Computed values

Compound & Symmetry & Method & Bi–neighbour distance averaged over the 8 closest atoms [angstrom] \\
\hline
LaBiIn2O6 & Pmn2_1 & r²SCAN & 2.615 \\